Calculated properties

We ran r2SCAN+rVV10 on a Mg-for-Ti substitution (Mg_Ti) in cubic Mn4 Ti1 W1 [#216] (1 in every 4 substituted) and found that its substitution energy is 1.54 eV. We ran DFT-LDA on As substituting for Te in HgZnSTe [P63mc] (1 in 8) (remark: doubtful: it includes the strain energy of another functional's geometry) and found that its substitution energy is 1.00 eV. When an As-for-P substitution (As_P) in a sheet of Ag1 F12 P2 (1 in every 6 substituted) is calculated with PET-OMat-S (machine-learned potential), the substitution energy is 2.85 eV. We ran PET-OMat-S (machine-learned potential) on an Ag-for-Cu substitution (Ag_Cu) in cubic As1 Cu3 S4 [#215] (1 in every 12 substituted) and found that its substitution energy is 0.55 eV. When a Fe-for-Pt substitution (Fe_Pt) (10-fold site) in orthorhombic Ge2 Pt7 Zr1 [#69] (1 in every 21 substituted) is calculated with vdW-DF2 (remark: doubtful: it includes the strain energy of another functional's geometry), the substitution energy is 0.61 eV. When Sb substituting for Sn (8-fold site) in Sr5Sn3 [Fmmm] (1 in 12) is calculated with SCAN+rVV10 (remark: doubtful: it includes the strain energy of another functional's geometry), the substitution energy is -1.02 eV. When Ni substituting for Pt (4-fold site) in Ca2TaPt3Si4 [C222] (1 in 9) is calculated with HSE06 hybrid DFT, the substitution energy is 1.47 eV. When a Sn-for-Ti substitution (Sn_Ti) (site 1 of 6) in trigonal C1 N1 Ti2 [#156] (1 in every 24 substituted) is calculated with DFT (PBEsol), the substitution energy is 6.50 eV. We ran MACE-MPA-0 (machine-learned potential) on a Nb-for-Ti substitution (Nb_Ti) (next to 2 Al, 12 Co and 2 Ti) in orthorhombic Al1 Co8 Ta1 Ti2 [#25] (1 in every 4 substituted) and found that its substitution energy is 0.38 eV. When Zr substituting for Sr in Sr2HfAlO6 [Fm-3m] (1 in 8) is calculated with r2SCAN+D3(BJ), the substitution energy is -3.68 eV. We ran r2SCAN meta-GGA on a Ti-for-vanadium substitution (Ti_V) in monoclinic F5 H2 K2 O1 V1 [#15] (1 in every 4 substituted) and found that its substitution energy is -1.37 eV. When a N-for-C substitution (N_C) in Nb2GaC MAX phase (1 in every 8 substituted) is calculated with r2SCAN-L (remark: doubtful: it includes the strain energy of another functional's geometry), the substitution energy is -0.71 eV. When a Co-for-Pt substitution (Co_Pt) in tetragonal H4 Pt1 Sr2 [#139] (1 in every 5 substituted) is calculated with DFT (PBEsol), the substitution energy is 2.65 eV. We ran HSE06 hybrid DFT on a Cd-for-In substitution (Cd_In) in rhombohedral Ag6 Al1 In1 [#148] (1 in every 4 substituted) and found that its substitution energy is 0.11 eV. When a F-for-O substitution (F_O) (4-fold site) in güggenite (MgCu2O3) (1 in every 24 substituted) is calculated with HSE06 hybrid DFT (remark: doubtful: the cell isn't fully relaxed), the substitution energy is -1.06 eV. We ran r2SCAN meta-GGA on a Sb-for-Sn substitution (Sb_Sn) in cubic Au4 Sn3 [#220] (1 in every 12 substituted) and found that its substitution energy is 0.35 eV. We ran DFT-LDA on an Al-for-Si substitution (Al_Si) in tetragonal Mg2 N4 Si1 Sn1 [#121] (1 in every 5 substituted) (remark: doubtful: it includes the strain energy of another functional's geometry) and found that its substitution energy is 1.85 eV. We ran HSE06 hybrid DFT on P substituting for Cu in Sr2CuO3 [Immm] (1 in 5) (remark: doubtful: it includes the strain energy of another functional's geometry) and found that its substitution energy is -2.31 eV. We ran optB88-vdW on an Al-for-Ta substitution (Al_Ta) in trigonal B2 Ta1 [#164] (1 in every 18 substituted) (remark: doubtful: it includes the strain energy of another functional's geometry) and found that its substitution energy is 1.99 eV. When a Pb-for-Bi substitution (Pb_Bi) in trigonal Bi2 Pd1 Zr6 [#157] (1 in every 6 substituted) is calculated with SevenNet-l3i5 (machine-learned potential), the substitution energy is 0.44 eV. When a Be-for-Mg substitution (Be_Mg) (site 1 of 2) in orthorhombic Mg3 Pb5 S8 [#38] (1 in every 6 substituted) is calculated with HSE06 hybrid DFT (remark: doubtful: it includes the strain energy of another functional's geometry), the substitution energy is 1.67 eV. We ran HSE06 hybrid DFT on a W-for-Sc substitution (W_Sc) (6-fold site) in cubic Ir1 Sc2 [#227] (1 in every 16 substituted) and found that its substitution energy is 0.86 eV. When a Cd-for-Mg substitution (Cd_Mg) in cubic Hf1 Mg1 Zn2 [#225] (1 in every 8 substituted) is calculated with r2SCAN+SOC, the substitution energy is 0.44 eV. We ran r2SCAN meta-GGA on Cl substituting for S in CdHg2SSe2 [Cm] (1 in 6) and found that its substitution energy is -0.20 eV.